Calculated properties

- Ti₇Ta(CO₃)₁₆ (space group #2): DFT-r2SCAN volumetric mass density 2.87 g/cm³, E_compound − E_competing phases 57 meV/atom, cohesive energy 6.11 eV per atom, Fermi-level density of states 0.09 per eV per atom
- Tb₁₈DyOs₃₅Si₃₆ (space group #5): DFT-r2SCAN volumetric mass density 11.69 g/cm³, E_compound − E_competing phases 29 meV/atom, Fermi-level density of states 0.51 per eV per atom
- Cu₃Mn(BrO₃)₆ (space group #2): DFT-r2SCAN volumetric mass density 4.28 g/cm³, E_compound − E_competing phases 354 meV/atom, cohesive energy 2.68 eV per atom
- La2YO3 (space group C2/m): r2SCAN+rVV10 volumetric mass density 7.19 g/cm³, E_compound − E_competing phases 36 meV/atom, cohesive energy 6.72 eV per atom, Fermi-level density of states 0.30 per eV per atom
- Ta₅Ga₂Sn (space group #69): DFT-r2SCAN volumetric mass density 13.91 g/cm³, E_compound − E_competing phases 16 meV/atom, cohesive energy 6.33 eV per atom, Fermi-level density of states 0.61 per eV per atom
- BiGaTeO6 (space group P312): DFT-r2SCAN volumetric mass density 7.21 g/cm³, E_compound − E_competing phases -19 meV/atom, cohesive energy 4.20 eV per atom
- Rb2TcBr4Cl2 (space group I4/mmm): r2SCAN+rVV10 volumetric mass density 4.08 g/cm³, E_compound − E_competing phases 4 meV/atom, cohesive energy 3.33 eV per atom
- CsMgCl₃ (space group #194): r2SCAN+rVV10 volumetric mass density 3.19 g/cm³, E_compound − E_competing phases -26 meV/atom, cohesive energy 3.66 eV per atom [experiment: density = 3.09 g/cm³ (hexagonal, CsNiCl3 type, single crystal, X-ray density)]
- CaSb₂O₄ (space group #12): r2SCAN+rVV10 volumetric mass density 5.03 g/cm³, E_compound − E_competing phases 13 meV/atom, cohesive energy 4.78 eV per atom
- NaGe₂N₃ (space group #36): r2SCAN+rVV10 volumetric mass density 4.79 g/cm³, cohesive energy 4.32 eV per atom
- VFe15P64 (space group C2): DFT-r2SCAN volumetric mass density 4.18 g/cm³, E_compound − E_competing phases 41 meV/atom, cohesive energy 3.96 eV per atom
- CeRu₂CP (space group #63): r2SCAN+rVV10 volumetric mass density 8.54 g/cm³, E_compound − E_competing phases -19 meV/atom, cohesive energy 6.53 eV per atom, Fermi-level density of states 0.43 per eV per atom
- MnP-type PtSi: DFT-r2SCAN volumetric mass density 12.29 g/cm³, E_compound − E_competing phases -32 meV/atom, cohesive energy 5.86 eV per atom, Fermi-level density of states 0.22 per eV per atom [experiment: density = 12.394 g/cm³ (MnP type, X-ray density)]
- Ag₁₆Cu₈RuO₄(PO₄)₇ (space group #1): DFT-r2SCAN volumetric mass density 6.19 g/cm³, E_compound − E_competing phases 96 meV/atom, cohesive energy 4.24 eV per atom
- KPt₃Ga₂ (space group #191): DFT-r2SCAN volumetric mass density 11.51 g/cm³, E_compound − E_competing phases -45 meV/atom, cohesive energy 4.56 eV per atom, Fermi-level density of states 0.33 per eV per atom
- Na4SiSe4 (space group Pnma): DFT-r2SCAN volumetric mass density 3.09 g/cm³, E_compound − E_competing phases 9 meV/atom, cohesive energy 3.26 eV per atom
- Ca₄ZnO₅ (space group #79): r2SCAN+rVV10 volumetric mass density 3.95 g/cm³, E_compound − E_competing phases 56 meV/atom, cohesive energy 5.37 eV per atom
- BaCu₂As₂ (space group #139): DFT-r2SCAN volumetric mass density 6.61 g/cm³, E_compound − E_competing phases 8 meV/atom, cohesive energy 3.73 eV per atom, Fermi-level density of states 0.48 per eV per atom
- KSmO₂ (space group #166): DFT-r2SCAN volumetric mass density 5.38 g/cm³, E_compound − E_competing phases -130 meV/atom [experiment: density = 5.45 g/cm³ (α-NaFeO2 type, X-ray density)]
- ZrZn₂Sn (space group #123): DFT-r2SCAN volumetric mass density 7.80 g/cm³, E_compound − E_competing phases -5 meV/atom, cohesive energy 3.32 eV per atom, Fermi-level density of states 0.26 per eV per atom
- Ag₂CdGeS₄ (space group #33): DFT-r2SCAN volumetric mass density 4.76 g/cm³, E_compound − E_competing phases -14 meV/atom, cohesive energy 3.26 eV per atom [experiment: density = 4.827 g/cm³ (orthorhombic, Pna2_1, X-ray density)]
- Li₅GaGe₂O₈ (space group #9): DFT-r2SCAN volumetric mass density 3.73 g/cm³, cohesive energy 4.73 eV per atom
- Hf₃Ge (space group #86): revTPSS volumetric mass density 12.79 g/cm³, Fermi-level density of states 0.85 per eV per atom
- Sb₂TeSe₂ (space group #166): r2SCAN+D4 volumetric mass density 6.02 g/cm³, E_compound − E_competing phases 48 meV/atom
- CuCrVS₄ (space group #74): DFT-r2SCAN volumetric mass density 4.10 g/cm³, E_compound − E_competing phases 4 meV/atom, cohesive energy 4.36 eV per atom, Fermi-level density of states 0.33 per eV per atom
- Ti5O8 (space group P1): DFT-r2SCAN volumetric mass density 4.48 g/cm³, E_compound − E_competing phases 16 meV/atom, cohesive energy 6.74 eV per atom, Fermi-level density of states 0.27 per eV per atom
- BaThTe₄ (space group #12): r2SCAN+rVV10 volumetric mass density 6.89 g/cm³, E_compound − E_competing phases 9 meV/atom, cohesive energy 4.58 eV per atom, Fermi-level density of states 0.09 per eV per atom
- CuAl2-type FeSn₂: DFT-r2SCAN volumetric mass density 8.42 g/cm³, E_compound − E_competing phases 127 meV/atom, cohesive energy 3.57 eV per atom, Fermi-level density of states 0.19 per eV per atom
- CrNi₃₁ (space group #139): DFT-r2SCAN volumetric mass density 9.16 g/cm³, E_compound − E_competing phases 12 meV/atom, cohesive energy 4.60 eV per atom, Fermi-level density of states 1.23 per eV per atom
- Ti5P3 (space group Pnma): DFT-r2SCAN volumetric mass density 4.70 g/cm³, E_compound − E_competing phases 22 meV/atom, cohesive energy 5.42 eV per atom, Fermi-level density of states 0.56 per eV per atom [experiment: Ti5P3 (P63/mcm): density = 4.69 g/cm³ (crystal or theoretical maximum density)]
- wurtz-stannite Cu₂HgSiS₄: DFT-r2SCAN volumetric mass density 5.23 g/cm³, E_compound − E_competing phases -2 meV/atom, cohesive energy 3.59 eV per atom [experiment: density = 5.218 g/cm³ (wurtz-stannite, 300 K, X-ray)]
- MnAl2 (space group Immm), no spin: DFT-r2SCAN volumetric mass density 4.67 g/cm³, cohesive energy 3.55 eV per atom, Fermi-level density of states 1.068 per eV per atom